Computed values

formula	space group	case	method	result
Ti6Ge2N9	P-3m1, No. 164	-	r2SCAN, for the best-conducting or the mean polarisation	lowest plasmon energy (best-conducting or mean polarization) 2.07 eV
Cu2GaAl2	P-3m1	spin-orbit: if heavy	phonons alone in r2SCAN, at 300 K	phonon-limited electrical resistivity at room temperature 8.75 μΩ·cm; r2SCAN electron mean free path at room temperature, including any spin-orbit correction 14.5 nm
Be2ClF7	Ama2, No. 40	-	r2SCAN+rVV10	volume per atom 13.6 A^3/atom
InSe3	P1, No. 1	-	TASK	computed E_g,dir^TASK − E_g,fund^TASK 0.08 eV